DFT results

Q: What does r2SCAN+rVV10 give for bis(acetylacetonato)dicarbonylruthenium adsorbed on a full inhibitor layer of acetic acid (bound by AcOH + OH* → C2H3O2* + H2O; 3.4 per nm²) on amorphous SiO2 with 4.1 OH/nm² (lateral cell area: 1.45 nm²) (remark: not checked against measurements; crowded by its periodic images; one patch of a glass that a learned potential made; the slab has a lower form)?
A: The molecular adsorption energy, E(surface + molecule) − E(surface) − E(molecule) is -1.06 eV.